DFT results

formula & symmetry & system & theory & remark & result \\
\hline
SiH2I2(ads) → SiHI2(ads) + H(ads) on NiSi2(111) (Si termination, Ni precoverage 15.6 nm⁻²) & - & 1.15 nm² of surface per periodic cell & rev-vdW-DF2 & not checked against measurements; an adsorbed state may be short-lived; it may split as it lands & ΔE of reaction with adsorbates at infinite separation 0.03 eV \\
reaction Cu(P(CH3)3)(acac)* + H* → Cu(P(CH3)3)* + Hacac* on Al-terminated θ-CuAl2(001) precovered with 16.4 H per nm² & - & 1.83 nm² cell, Hacac: acetylacetone (enol), acac: acetylacetonate & RPBE//rev-vdW-DF2 & the surface itself rearranges; a bond is so stretched that an adsorbate may be little more than its pieces; the layer rearranges into a higher form than its reference, and a lower one may exist; an adsorbed state may be short-lived; it may split as it lands; the barrier may be far too high, as the path may not begin at the reactant's lowest pose; may include a further rebuilding of the surface; only an estimate, as no saddle converged & Ea relative to separately adsorbed reactants 1.83 eV \\
Ga-Zn-O in the amorphous phase (Ga:Zn at. ratio 1:2) & - & O atom (bonded to 4 Zn; 3.81 Å from the defect) at an O vacancy (charge +2; the missing O was bonded to 1 Ga and 3 Zn; nearest metals Zn at 2.5 Å, Zn at 2.7 Å, Zn at 2.8 Å, Zn at 2.9 Å and Ga at 3.0 Å) & LAK on r2SCAN geometries & such values missed their lab check; a learned potential made the glass; includes a lasting rearrangement of the glass & ¹⁷O C_Q -1.85 MHz \\
atomic I adsorbed on Ru/Si-terminated CsCl-type RuSi(110) precovered with 14.4 Si per nm² & - & 0.97 nm² cell & optB88-vdW//rev-vdW-DF2 & the same calculation in rev-vdW-DF2 missed its lab check on clean surfaces; the surface itself rearranges & adsorption energy E_ads (negative = bound) -2.47 eV; change in adsorption energy relative to the clean surface (positive = weaker binding) 0.20 eV \\
clean Co(0001) & - & ordered monolayer of the thiol C18H38S (R-SH → RS* + ½ H2, R = octadecyl), 5.44 × 10¹⁴ molecules/cm², 2 per cell & rev-vdW-DF2 & this kind of calculation missed its lab check; such changes were mostly too negative & ΔΦ -1.78 eV \\
amorphous SiO2 with 4.1 OH per nm² & - & Si atom (in CH5OSi; bonded to H, O and C, and to O of the surface) of the adsorbed product of the step O-SiHMe(OEt)* + H2O → O-SiHMe(OH)* + EtOH (earlier: SiHMe(OEt)2 binds at O-H and loses OEt as EtOH), coverage 0.69 per nm² & HSE06 ΔSCF on r2SCAN+rVV10 geometries & not checked against measurements; one small patch, and a learned potential made the glass; the surface is metastable, as it has a lower form; the product may have lower forms & core-level Si 2p3/2 binding-energy shift (relative to Si bonded to H, 2 O and C in gaseous SiHMe(OEt)2) 0.72 eV \\
MgO & Fm-3m & Ti on Mg's site, charge 0, spin 1, about C2h symmetry, nucleus: O with 5 Mg at 2.03 to 2.10 Å and 1 Ti at 2.19 Å, 2.19 Å from the atom with the most spin, mean of 2 alike & HSE & - & oxygen-17 hyperfine interaction tensor eigenvalue closest to zero -0.19 MHz; principal component of A(¹⁷O) with the second-largest magnitude -0.70 MHz; oxygen-17 hyperfine interaction tensor eigenvalue farthest from zero 4.46 MHz; A_iso^core(¹⁷O) 1.49 MHz \\
surface obtained by adding 4.0 O atoms per nm² to bare Ru(0001) & - & recoil ejection of Ru from the surface, 0 K, 0.76 nm² cell, Ru kicked outward along the normal, 9 Ru-Ru and 1 Ru-O bonds to the surface, 1.13 Å below the topmost atom & PBEsol on r2SCAN geometries & the same calculation in r2SCAN missed its lab check on differences between elements' cohesive energies & energy required to fully detach neutral Ru without re-optimisation of any atomic positions 10.36 eV \\